According to r2SCAN+rVV10, ZnAl2S4 (zinc aluminum sulfide) (R-3m) (remark: doubtful: it includes the strain energy of another functional's geometry) has a formation energy of -1.2 eV/atom.
According to hybrid DFT (HSE06), Y3Li2Ag (P4/mmm) has a formation energy of 0.0 eV/atom.